Computed values

## CF3 adsorbed on the Ir(111) surface
rev-vdW-DF2 results
d_min(C–Ir), adsorbate C to surface Ir: 2.08 angstrom
intramolecular F–C bond length of the adsorbed species: 1.37 angstrom